An O atom (bonded to 3 Ga at 1.83 to 2.03 Å) in amorphous InGaZnO_x (In/Ga/Zn molar ratio 1/2/1) (undefected host, quenched structure no. 2) was studied in r2SCAN meta-GGA (remark: such values missed their lab check; a learned potential made the glass), where its quadrupole coupling C_Q of ¹⁷O equals 5.22 MHz and its field-gradient asymmetry η equals 0.78. an isolated neutral O–Ni atom pair (lowest state found, E(AB) − E(A) − E(B)) was studied in scalar-relativistic LDA (remark: not checked against measurements), where its interaction energy (0.4 Å apart) equals 877.1 eV, its interaction energy (0.45 Å apart) equals 605.7 eV, its interaction energy (0.5 Å apart) equals 423.7 eV, its interaction energy (0.6 Å apart) equals 217.7 eV, its interaction energy (0.7 Å apart) equals 118.8 eV and its interaction energy (0.8 Å apart) equals 66.94 eV. Within PBEsol + Boltzmann transport, Si-terminated fluorite NiSi2(111) with 7.3 N atoms per nm², deposited at random and annealed (mean of 2 samples, cut with its top layer 0.78 Å above the next (Ni) layer, 151 Å² surface cell) (remark: the same calculation in r2SCAN missed its lab check on pure metals) is found to have a diffuseness 1 - p of electron scattering (share of drift momentum lost, 0 if specular) of 0.743 and an added resistivity times thickness per surface of a thick film of 21.04 μΩ cm nm. Within PBEsol on HSE06 geometries, Ge incorporated on the Si sublattice neighboring a vacant Si site (Ge$_{Si}$–Va$_{Si}$) in β-Si$_{3}$N$_{4}$ (charge -1, spin 1/2, about C1 symmetry, nucleus: Si with 4 N at 1.69 to 1.75 Å, 1.69 Å from the atom with the most spin) (remark: the isotropic part lacks core polarization) is found to have an isotropic ²⁹Si hyperfine coupling a of 19.7 MHz and an axial ²⁹Si hyperfine coupling b (A∥ = a + 2b) of -1.09 MHz. the reaction CH2C(CH2)CHO* + O* → CH2C(CH2)CO* + OH* on Ru(0001) was studied in harmonic transition-state theory on optB88-vdW//rev-vdW-DF2 (remark: the same calculation in rev-vdW-DF2 missed its lab check on barriers), where its log10 of the forward rate constant in s⁻¹ (200 °C, per site at unit coverages) equals -3.0, its log10 of the forward rate constant in s⁻¹ (300 °C, per site at unit coverages) equals -0.1, its log10 of the forward rate constant in s⁻¹ (400 °C, per site at unit coverages) equals 2.0 and its log10 of the backward rate constant in s⁻¹ (300 °C, per site at unit coverages) equals 4.4. the gas-phase dissociation SiMe3(NEtMe) → SiMe3 + NEtMe was studied in B2GP-PLYP-D3(BJ)//ωB97X-D3(BJ) (remark: not checked against measurements), where its bond dissociation energy at 0 K equals 4.01 eV. Within scalar-relativistic LDA, an isolated pair of neutral Rb and Cd atoms (lowest electronic state found, classical scattering by the repulsive part of the potential, by centre-of-mass energy) (remark: not checked against measurements) is found to have a momentum-transfer cross section (at 100 eV) of 4.97 Å², a momentum-transfer cross section (at 300 eV) of 3.11 Å², a momentum-transfer cross section (at 1000 eV) of 1.76 Å² and a momentum-transfer cross section (at 3000 eV) of 0.921 Å². the sigma-3 asymmetric tilt grain boundary (110)/(114) with tilt axis [1$\bar{1}$0] in fcc Ag was studied in r2SCAN meta-GGA, where its shortest Ag-Ag distance equals 2.79 Å. The reaction OH* + H2 → H* + H2O on H/O/TiN(111) with a full O layer on the next-layer N sites and an H:O ratio of 1:3, H sitting on O (lateral cell area 0.93 nm², under 10 Pa of gas) was studied in transition-state theory on rev-vdW-DF2//r2SCAN+rVV10 (remark: r2SCAN+rVV10 missed its lab check on barriers), where its Arrhenius activation energy of the reaction from the adsorbed state (250 °C) equals 2.63 eV, its log10 of the rate constant of the reaction from the adsorbed state in s⁻¹ (250 °C) equals -14.8, its log10 of the reverse rate constant in s⁻¹ (250 °C) equals -2.8 and its log10 of the reaction probability per collision (250 °C) equals -27.6. A surface Hf atom (bonded to 6 O, and to Cl of the adsorbate; 1.5 Å below the adsorbate-free surface's top heavy atom; one of 2 alike) beside reacted Si(nPr)Cl3 (split into C3H7Cl2Si (on Hf and O) and Cl (on Hf)) on surface-hydroxylated m-HfO$_{2}$($\bar{1}$11) (2.3 OH_t and 2.3 OH_br per nm²) (adsorption density 0.76 nm⁻²) was studied in r2SCAN ΔSCF on r2SCAN+rVV10 geometries (remark: its lab check passed, but had no case like this; its calibration, in a metal, may not carry over; other products may be lower; less sure for a transition metal in a compound), where its core-level Hf 4f7/2 binding energy (from the vacuum level of the adsorbate-free surface, calibrated to one measured line) equals 21.41 eV. Within HSE06 hybrid DFT, PbMgLi$_{2}$ [No. 225] (structure optimized with r2SCAN) is found to have a mean Fermi velocity of 10.2 ×10⁵ m/s. Within r2SCAN+rVV10, the band of the Hf-N stretch of N bonded to two C and Hf (mixed with the rock of CH3 bonded to N; 2 modes per cell) at the reacting site after the step O-H* + Hf(NMe2)4 → O-Hf(NMe2)3* + HNMe2 on (2×1)-reconstructed Ge(100) surface with each dimer capped by one OH and one H and all OH on the same side of the row (cell area 1.3 nm²) (remark: not checked against measurements; this method's intensities are noisy on Si and Ge, and weak ones by twofold or more; the product may have lower forms) is found to have an infrared intensity (per cell, field normal to the surface) of 17 km/mol.